First-principles data

We ran optB88-vdW//rev-vdW-DF2 on the loss of one H atom from adsorbed CH3CN to the Co(0001) surface, leaving CH2CN* and H* (remark: the same calculation in rev-vdW-DF2 missed its lab check) and found that its reaction barrier measured from the adsorbed reactant is 0.96 eV and its Ea,app (from the gas-phase reactant) is -0.69 eV.

We ran PBEsol on Pca2₁ HfO2 with Lu on 12.5% and Nb on 12.5% of the cation sites (zero stress, single Hf24Lu4Nb4O64 SQS, single domain, axis 1 ∥ long axis, axis 3 ∥ P (fluorite reference)) (remark: not checked against measurements) and found that its piezoelectric tensor element e33 is -1.39 C m⁻², its piezoelectric tensor element e31 is -1.85 C m⁻², its piezoelectric tensor element e32 is -1.53 C m⁻², its piezoelectric tensor element e15 is -0.29 C m⁻² and its piezoelectric tensor element e24 is 0.77 C m⁻².